Computed values

r2SCAN+rVV10 gives DyHCl2 (space group P63/mmc) a splitting of the top two valence bands of 0.25 eV.
r2SCAN gives cubic Hf3N4 (space group Fd-3m) a splitting of the top two valence bands of 0.00 eV.